LaNi4Si in Cmmm, interstitial Zn / DFT-r2SCAN / difference in total cell magnetic moment (with minus without one interstitial Zn atom) 0.00 μB
PrPt₃B in No. 99, (111) surface / BEEF-vdW, on RPBE's structures / energy of adsorption Ead of oxygen at the BEEF-vdW level -0.80 eV / OOH adsorption energy (BEEF-vdW) 2.58 eV / BEEF-vdW adsorption energy of O relative to that of OOH -3.38 eV